r²SCAN gives an isolated 0.65 nm thick (11$\bar{2}$0) slab of hexagonal MoP (space group P$\bar{6}$m2) (4 atomic layers, 300 K, current along [1-100]) (remark: not checked against measurements) a ballistic electrical conductance per unit width with a rigid -0.2 eV shift of the Fermi level of 5.36 G₀/nm, a ballistic electrical conductance per unit width with a rigid -0.1 eV shift of the Fermi level of 3.28 G₀/nm, a ballistic electrical conductance per unit width with a rigid +0.1 eV shift of the Fermi level of 2.94 G₀/nm and a ballistic electrical conductance per unit width with a rigid +0.2 eV shift of the Fermi level of 3.60 G₀/nm.